revPBE+SOC run on TaW3CN3 (space group P3m1) (remark: doubtful: it includes the strain energy of another functional's geometry) finished: ΔEf = -0.20 eV per atom
RPBE+D3 run on BAl₃N₄ (space group Cm, no. 8) (remark: doubtful: it includes the strain energy of another functional's geometry) finished: ΔEf = -1.06 eV per atom
revPBE run on TiPt2S2Se4, sheet (remark: doubtful: it includes the strain energy of another functional's geometry) finished: ΔEf = -0.57 eV per atom
PBE+D3(BJ) run on Bi4I3Br (space group Cm) finished: ΔEf = -0.53 eV per atom